Computed values

- Ge3Si (No. 160), Al at the Si position, 1 out of 7: PBEsol unit-cell edge length a 3.975 angstrom, c lattice constant 19.60 angstrom, ⟨d⟩ from the doped site to its 4 NNs 2.465 angstrom, volume change per atom 0.795 %
- BaAgBi (P63/mmc), K substituting for Ba, 1 in 8: r2SCAN unit-cell edge length a 4.947 angstrom, c lattice constant 9.503 angstrom, ⟨d⟩ from the doped site to its 12 NNs 3.720 angstrom, volume change per atom 0.120 %
- Li3Ag3Sn2 (No. 47): PBEsol unit-cell edge length a 4.139 angstrom, b lattice parameter 4.239 angstrom, c lattice constant 7.965 angstrom
- ScInAlN3 (No. 9): PBE unit-cell edge length a 10.27 angstrom, b lattice parameter 5.912 angstrom, c lattice constant 5.335 angstrom
- 4H-zinc sulphide (No. 186): PBEsol unit-cell edge length a 3.788 angstrom, c lattice constant 12.40 angstrom; vs experiment: a = 3.82, c = 12.48 Å (4H)
- 2H-TaS2 (P63/mmc), Bi substituting for S, 1 in 16: PBE+D3(BJ) unit-cell edge length a 3.281 angstrom, c lattice constant 12.13 angstrom, ⟨d⟩ from the doped site to its 3 NNs 3.008 angstrom, volume change per atom 2.150 %
- half-Heusler ScNiSb (F-43m), Ir substituting for Ni, 1 in 8: PBE unit-cell edge length a 6.156 angstrom, ⟨d⟩ from the doped site to its 8 NNs 2.702 angstrom, volume change per atom 1.827 %
- Sn2S2SeTe (No. 156), (0001) biaxial strain ε_∥ = -0.75%, ordered-cell indexing: PBE+D3(BJ) unit-cell edge length a 3.764 angstrom, c lattice constant 12.25 angstrom
- SnGeSi10 (No. 8), P at the Si position (site 8 of 10), x_P = 5%: r2SCAN unit-cell edge length a 14.47 angstrom, b lattice parameter 3.952 angstrom, c lattice constant 9.256 angstrom, ⟨d⟩ from the doped site to its 4 NNs 2.347 angstrom, volume change per atom -0.759 %
- Ge (Ia-3): PBEsol unit-cell edge length a 6.948 angstrom, mass per unit volume 5.753 g/cm³, average nearest-neighbour interatomic distance 2.456 angstrom, shortest distance between non-H atoms 2.456 angstrom; vs experiment: a = 6.932 Å (BC8, 298 K, metastable, recovered from high pressure, powder X-ray diffraction), density 5846 kg/m³, or 5.846 g/cm³ (δ, cubic, metastable, decompressed from high pressure)
- m-zirconium dioxide, F at the O position (3-fold site), 1 out of 16: PBEsol unit-cell edge length a 5.158 angstrom, b lattice parameter 5.207 angstrom, c lattice constant 5.330 angstrom, ⟨d⟩ from the doped site to its 3 NNs 2.200 angstrom, volume change per atom 0.701 %
- GeSi4 (No. 166), Al at the Si position (site 2 of 4), 1 out of 24: PBE unit-cell edge length a 3.921 angstrom, c lattice constant 48.02 angstrom, ⟨d⟩ from the doped site to its 4 NNs 2.454 angstrom, volume change per atom 0.902 %
- Cd2SnGeO6 (No. 146), Bi at the Ge position, 1 out of 4: PBE unit-cell edge length a 5.538 angstrom, c lattice constant 14.04 angstrom, ⟨d⟩ from the doped site to its 6 NNs 2.182 angstrom, volume change per atom 5.172 %
- Al3PAs2 (No. 44): r2SCAN unit-cell edge length a 3.969 angstrom, b lattice parameter 11.90 angstrom, c lattice constant 5.607 angstrom
- GeSiO4 (No. 5), Al at the Si position, 1 out of 6: PBEsol unit-cell edge length a 9.017 angstrom, b lattice parameter 5.096 angstrom, c lattice constant 8.466 angstrom, ⟨d⟩ from the doped site to its 4 NNs 1.739 angstrom, volume change per atom 2.762 %
- In5Al3P2Sb6 (No. 6): PBEsol unit-cell edge length a 8.813 angstrom, b lattice parameter 4.388 angstrom, c lattice constant 12.36 angstrom